## MoCl5* + Al* → MoCl4* + AlCl* on Mo(321) predosed to 5.4 Al per nm², supercell area of 1.11 nm²
harmonic transition-state theory on RPBE//rev-vdW-DF2 results
remark: it may split as it lands; may be too fast, as any rise to the separated fragments isn't counted
log₁₀(k1/s⁻¹), forward step, per site with θ = 1 for each adsorbed reactant, T = 200 °C: 13.0
log₁₀(k1/s⁻¹), forward step, per site with θ = 1 for each adsorbed reactant, T = 300 °C: 13.1
log₁₀(k1/s⁻¹), forward step, per site with θ = 1 for each adsorbed reactant, T = 400 °C: 13.1

## the transition state of the gas-phase ligand exchange TiBr4 + Ga(CH3)3 → Ti(CH3)Br3 + Ga(CH3)2Br, singlet path, step 2 of 2
ωB97X-D3(BJ) results
Ti-Br internuclear distance for the bond broken in going from reactants to products: 2.73 Å
bond order (Mayer) of the Ti–Br bond broken on going from reactants to products: 0.49
Ga-C internuclear distance for the bond broken in going from reactants to products: 2.65 Å
bond order (Mayer) of the Ga–C bond broken on going from reactants to products: 0.14
Ti-C internuclear distance for the bond formed in going from reactants to products: 2.11 Å
MBO of the Ti–C bond that forms in the reaction: 1.06